DFT results

1. amorphous HfO₂ surface with an OH density of 6.7 nm⁻², (diethylamino)trimethylsilane adsorbed, simulation cell cross-section 1.19 nm²: r²SCAN+rVV10 (remark: one patch of a glass that a learned potential made) shortest distance from the molecule's N to the surface's H 1.87 Å, net Bader charge of the adsorbed molecule 0.04 e
2. amorphous Si₃N₄ with 4.3×10¹⁴ cm⁻² NH₂ and 4.3×10¹⁴ cm⁻² NH, MoCl5 adsorbed on a full inhibitor layer of butanoic acid (bound by nPrCOOH + NH2* → C4H7O2* + NH3; 4.3 per nm²), simulation cell cross-section 1.16 nm²: r²SCAN+rVV10 (remark: not checked against measurements; its electronic state is in doubt; one patch of a glass that a learned potential made; the slab has a lower form) molecular adsorption energy (negative if bound) -0.66 eV
3. amorphous InGaZnO₄ with a low mass density of 5.53 g cm⁻³, O atom (bonded to 1 Ga and 3 Zn; 3.43 Å from the defect) at an O vacancy holding two H (charge +2; as one H on metal and a hydroxyl; the missing O was bonded to 1 In, 1 Ga and 1 Zn; nearest metals Zn at 1.9 Å, In at 2.1 Å, Ga at 2.7 Å, Zn at 3.4 Å and Zn at 3.4 Å): r2SCAN (remark: not checked against measurements; a learned potential made the glass; without the cell's charged background, about 0.2 eV higher per unit of positive charge; with the core hole its sign may differ) initial-state O 1s binding-energy shift (relative to its element's mean in the defect-free film) 0.59 eV, initial-state O 1s binding-energy shift (relative to the same atom without the defect) 0.07 eV
4. Ti substituting for one Si atom at a depth of 0.4 Å in Si-terminated NbSi₂(10-12): RPBE on rescaled rev-vdW-DF2 geometries (remark: the same calculation in rev-vdW-DF2 missed its lab check on pure metals) substitution energy (Ti taken from solid Ti, Si returned to solid Si) 0.96 eV, segregation energy (from the like site 4.1 Å deep, negative if this site is favored) -0.03 eV
5. (111)-oriented polar orthorhombic Hf₀.₅Zr₀.₅O₂ (space group Pca2_1) between short-circuited (0001)-oriented ruthenium electrodes, 6 cation planes thick, ordered alloy, hcp Ru strained to fit the film, abrupt single-domain model, polarization counted from cubic fluorite, with 1 O added for each outermost cation at its top interface: LDA on r²SCAN+rVV10 geometries (remark: not checked against measurements; such voltages were far off in lab checks, mostly with the wrong sign) built-in voltage (top electron barrier minus bottom, at zero displacement field) 0.55 V
6. bare CoSi2(111), ending in a Si-Co-Si trilayer, surface Co atom (bonded to 7 Si, and to As of the adsorbate; 0.4 Å below the adsorbate-free surface's top heavy atom) beside intact adsorbed AsH3, coverage 0.91 per nm²: r²SCAN+rVV10 shortest bond length Co-Si 2.30 Å, longest bond length Co-Si 2.48 Å, bond length Co-As (to the adsorbate) 2.29 Å
7. clean (-111) face of ZrO₂ in the monoclinic phase, F atom (bonded to Zr of the surface; one of 2 alike) of reacted NF3 (split into NO (with O from the slab, with no bond to the surface) and 3 × F (on Zr)), θ = 0.75 nm⁻²: HSE06 ΔSCF on r²SCAN+rVV10 geometries (remark: its lab check passed, but had no case like this; other products may be lower) core-level F 1s binding energy (from the vacuum level of the adsorbate-free surface, calibrated to one measured line) 689.26 eV
8. mono-H-terminated Si(111), one H per top-layer Si, etch step (*Si)SiH2Cl + H2O(g) → *SiH + SiH2Cl(OH)(g) (H2O breaking the last Si-Si back bond), 1.15 nm^2 surface supercell: rev-vdW-DF2//r²SCAN+rVV10 (remark: not checked against measurements) adsorption energy before reaction (negative if bound) -0.19 eV, reaction energy (from the separated reactants to the separated products) -0.59 eV, reaction energy (from the separated reactants to the adsorbed products, before desorption) -0.78 eV, desorption energy of the gaseous product 0.19 eV
9. amorphous In-Ga-Zn oxide (In:Ga:Zn = 1:1:2), Zn atom (bonded to 4 O at 1.84 to 2.26 Å), defect-free, quenched sample 2: HSE06 on r²SCAN geometries (remark: such values missed their lab check; a learned potential made the glass) quadrupole coupling C_Q of ⁶⁷Zn -42.3 MHz
10. Si–H cleavage reaction of Si(OH)F₂-H with OH⁻ in water, explicit solvation by 3 further H2O, 1 mol dm⁻³ etchant, by an associative mechanism: ωB97M-V/C-PCM//B3LYP-D4 (remark: this method missed its lab check) Gibbs energy of the reactant complex relative to the separated reactants (25 °C) -42.0 kJ/mol, Gibbs energy of the first transition state relative to the separated reactants (Si-O forms and 2 H transfers, 25 °C) 8.5 kJ/mol, Gibbs energy of the first intermediate relative to the separated reactants (adduct, 25 °C) -59.8 kJ/mol, Gibbs energy of the second transition state relative to the separated reactants (Si-H breaks, 25 °C) 14.8 kJ/mol, Gibbs energy of the second intermediate relative to the separated reactants (with the bond broken and a new group on the center, 25 °C) -2.5 kJ/mol, Gibbs energy of the third transition state relative to the separated reactants (2 H transfers, 25 °C) 4.9 kJ/mol
11. near-interface oxygen vacancy in a-Al₂O₃/a-In₃GaZn₂O₈, with the Fermi level at the a-In₃GaZn₂O₈ VBM and O₂ molecules as reference state, 5.2 Å into a-Al₂O₃ from interface 2, 3 aluminum neighbors: HSE06 (remark: one site in one model; the defect moves or rebonds away from this site; a lower structure may be missing; not checked against measurements) formation energy (charge +2) -1.48 eV
12. 4H-SiC, Fᵢ–Fᵢ complex, energetically preferred configuration in each charge state: DD-r²SCAN (remark: not checked against measurements) lowest principal value of the elastic dipole (positive if it expands the crystal) (charge 0) 14.0 eV, middle principal value of the elastic dipole (positive if it expands the crystal) (charge 0) 18.2 eV, highest principal value of the elastic dipole (positive if it expands the crystal) (charge 0) 42.3 eV
13. Hf [P6₃/mmc], N bound to a monovacancy, vacancy creation plus N insertion from a N₂ gas reservoir, N–Hf coordination number 5: r2SCAN (remark: not checked against measurements; a site further from the vacancy may bind it more) solution energy (without zero-point energy) -1.26 eV, solution energy (with zero-point energy) -1.25 eV
14. amorphous In-Ga-Zn oxide (In:Ga:Zn = 4:2:3), O atom (bonded to 2 In and 2 Ga at 1.89 to 2.30 Å), defect-free, quenched sample 1: r2SCAN (remark: such values missed their lab check; a learned potential made the glass) quadrupole coupling C_Q of ¹⁷O 3.27 MHz, field-gradient asymmetry η 0.54
15. dried amorphous SiO2, with strained, exposed Si and 1.4 free OH per nm², C atom (bonded to 3 H and C) of intact adsorbed butanal, coverage 0.69 per nm²: r²SCAN on r²SCAN+rVV10 geometries (remark: one small patch, and a learned potential made the glass; the surface is metastable, as it has a lower form; at best metastable, as a reacted form is lower) Bader charge of C (ground state) 0.03 e, Bader charge of C (with the core hole, counting its charge) -1.11 e, adsorbate's gain of Bader electrons with the core hole (which overstates the charge transfer) 0.06
16. Ti-substituted HfO₂ with the tetragonal P42/nmc structure and an Ti cation fraction of 3.12%, zero pressure, one Hf₃₁TiO₆₄ SQS: HSE06 on r²SCAN+rVV10 geometries (remark: the same calculation in r2SCAN+rVV10 missed its lab check) energy relative to the polar Pca21 phase 66.6 meV per formula unit
17. anatase-phase TiO₂ with 1 Pb substituted for Ti and 1 O atom removed in a cell of 8 formula units, stress-free Cm structure, most stable atomic arrangement found: r²SCAN+rVV10 (remark: not checked against measurements; the anatase cell is partly reconstructed) shortest lattice constant 3.625 Å, middle lattice constant 3.829 Å, longest lattice constant 10.580 Å, volume per formula unit 36.33 Å³, largest displacement from an ideal site 1.03 Å
18. reaction SiH₂Cl(a) → SiH₂(a) + Cl(a) on PtSi(011), Si termination, b < a < c axis convention: r²SCAN+rVV10//rev-vdW-DF2 (remark: not checked against measurements) reaction energy (each species adsorbed separately) -0.46 eV
19. an extra Ag atom in hydrogenated amorphous silicon, with 10% H, charge 0, mean over cells: HSE06 on r²SCAN geometries (remark: not checked against measurements; a learned potential made the glass; charge or spin leaves the guest in some cells; a saddle is unconfirmed; an electronic state is unsure) barrier to migrate 10 Å from its lowest site 1.44 eV
20. Ni₄LuB [P6/mmm], orientation-averaged, single crystal, diffuse surface scattering (p = 0): PBEsol + a Boltzmann size-effect model (remark: not checked against measurements; its bulk resistivity comes from a calculation that missed its lab check) thin-film resistivity at 295 K (5 nm thick) 39.3 μΩ cm, thin-film resistivity at 295 K (10 nm thick) 30.2 μΩ cm, thin-film resistivity at 295 K (20 nm thick) 25.3 μΩ cm, thin-film resistivity at 295 K (50 nm thick) 22.4 μΩ cm
21. hydrogenated amorphous silicon nitride (SiN:H) with 20% H (modelled as Si44N62H26), one Ar atom, at one cell's bottleneck, in a ring of 6 Si and 6 N atoms, centred 1.03 Å from the nearest atom of the undisturbed glass, closest contact Ar to H 2.16 Å: PBE0-D3(BJ) on r²SCAN+rVV10 geometries (remark: not checked against measurements; the glass is a bond-switching model) barrier to permeation (highest point of the easiest path through the glass, relative to the free gas) 3.90 eV, barrier to diffusion (highest point of the easiest path through the glass, relative to the lowest site) 4.20 eV
22. thermal ALD of Ru on Ru(10-15) from Ru(Me-amd)2(CO)2, then B2H6, doses: 10 Pa for 2 s then 100 Pa for 10 s, with 5 s purges, Me-amd: N,N'-dimethylacetamidinate: a mean-field microkinetic model on r²SCAN+rVV10//rev-vdW-DF2 (worse than guessing on published processes) (remark: this model missed its lab check; every site acts as a step edge in the model; the precursor already loosens a ligand as it lands; the model has no sink for the precursor's carbon, so any that stays limits growth; saturation is unsure, as dense layers rebuild the surface; no growth of Ru, with solid B favoured; that may be false, as this functional puts deposition too far uphill; not yet steady) net Ru growth per cycle (200 °C) 0.00 atoms/nm²
23. dissociative attachment of a free electron to BHI (gas phase, products BH⁻ and I): CCSD(T)//ωB97X-D3(BJ) (remark: not checked against measurements) thermochemical threshold energy at 0 K 2.56 eV
24. NH₃* on γ-TiAl(110) with Al termination: r²SCAN+rVV10//rev-vdW-DF2 (remark: the same calculation in rev-vdW-DF2 missed its lab check on binding energies; the slab's lower magnetic state isn't used) harmonic free energy of adsorption at 10 Pa (200 °C) 0.11 eV, harmonic free energy of adsorption at 10 Pa (300 °C) 0.32 eV, harmonic free energy of adsorption at 10 Pa (400 °C) 0.53 eV
25. SiO2 on Si0.75Ge0.25(001) strained to Si, Si atom (bonded to 1 O at 1.66 Å, 1 Ge at 2.32 Å and 2 Si at 2.33 to 2.60 Å; 1.4 Å from the defect's centre; 0.9 Å into the Si0.75Ge0.25 from the interface) at an O vacancy (charge 0; 0.3 Å into the Si0.75Ge0.25 from the interface) in a stack: HSE06 ΔSCF (remark: atoms' shifts narrowly missed their lab check; one small model of the interface; the alloy is an ordered stand-in; the frozen core made Si's shifts 12% too large in test molecules) core-level Si 2p binding-energy shift (relative to the mean line inside the Si0.75Ge0.25 without the defect) 0.91 eV
26. aqueous [WO₂(C₆H₅O₇)(OH)]²⁻ ion, distorted octahedral, singlet, ligand bound by 1 alcohol O and 2 carboxyl O, protonated at carboxyl O; ligand, in any protonation state: citrate: ωB97M-V/SMD//B3LYP-D4 with no outer waters Wiberg bond order from W to the ligand's alcohol O 0.70, lowest Wiberg bond order from W to the ligand's carboxyl O 0.26, highest Wiberg bond order from W to the ligand's carboxyl O 0.29, lowest Wiberg bond order from W to oxo 1.58, highest Wiberg bond order from W to oxo 1.60, Wiberg bond order from W to hydroxide 0.76
27. bare (110) face of tungsten, HfCl4 adsorbed on a full inhibitor layer of trimethoxy(phenyl)silane (bound by SiPh(OMe)3 → SiC9H13O3* + ½ H2; 1.3 per nm²), simulation cell cross-section 1.48 nm²: transition-state theory on rev-vdW-DF2//r²SCAN+rVV10 (remark: not checked against measurements; the inhibitors move aside, over an unknown barrier; with estimated vibrations) Arrhenius activation energy of molecular desorption (250 °C) 1.27 eV, log10 of the rate constant of molecular desorption in s⁻¹ (150 °C) 3.2, log10 of the rate constant of molecular desorption in s⁻¹ (250 °C) 6.1, log10 of the rate constant of molecular desorption in s⁻¹ (350 °C) 8.1
28. O interstitial in amorphous In-Ga-Zn-O (In:Ga:Zn = 2:1:2), at a site where it rests at charge 0 as a peroxide ion, with O bonded to Ga at 1.88 Å, Zn at 2.01 Å, and O bonded to In at 2.12 Å, Zn at 2.16 Å, In at 2.50 Å: HSE06 (relaxed in HSE06) (remark: a learned potential made the glass; not checked against measurements, and a related check on crystals missed; one site in one model) transition level below conduction band (0/-1) 0.43 eV, transition level below conduction band (-1/-2) 1.26 eV, transition level above valence band (0/-2) 1.60 eV, transition level above valence band (0/-1) 2.02 eV, transition level above valence band (-1/-2) 1.19 eV
29. gas-phase ion-pair formation e⁻ + Ta(O)Me → TaO⁺ + CH3⁻ + e⁻: r²SCAN-D4//ωB97X-D3(BJ) (remark: not checked against measurements) thermochemical threshold energy at 0 K 10.63 eV
30. Al₃Pt₂ [P-3m1], vacancy-mediated Pt self-diffusion jump, migration path of 2.98 Å, initial-to-final site vector (0.33, 0.67, -0.33) in crystal coordinates: r²SCAN + a wind-force scattering model (remark: this method missed its lab check; its sign is often wrong in transition metals) electron-wind coefficient K, the wind's effective charge times the resistivity (negative if pushed along the electron flow) (current along the jump) -458 μΩ cm, electron-wind coefficient K, the wind's effective charge times the resistivity (negative if pushed along the electron flow) (current along c) -596 μΩ cm, electron-wind coefficient K, the wind's effective charge times the resistivity (negative if pushed along the electron flow) (current across c) -389 μΩ cm
31. Se vacancy with added 2 F near the interface of amorphous HfO2 on monolayer WSe2, defect depth 1.6 Å from interface 1, host monolayer WSe₂: HISS (remark: one site in one model; shallow levels aren't counted) stable charge with the Fermi level at the VBM of monolayer WSe2 0.00 e, stable charge with the Fermi level at the CBM of monolayer WSe2 -2 e
32. amorphous WO₃ with an OH density of 4.1 nm⁻², as a model of native W oxide, butanethiol adsorbed, simulation cell cross-section 1.46 nm²: transition-state theory on rev-vdW-DF2//r²SCAN+rVV10 (remark: not checked against measurements; one patch of a glass that a learned potential made) Arrhenius activation energy of molecular desorption (250 °C) 0.71 eV, log10 of the rate constant of molecular desorption in s⁻¹ (150 °C) 8.8, log10 of the rate constant of molecular desorption in s⁻¹ (250 °C) 10.4, log10 of the rate constant of molecular desorption in s⁻¹ (350 °C) 11.5, log10 of the rate constant of molecular desorption in s⁻¹ (450 °C) 12.3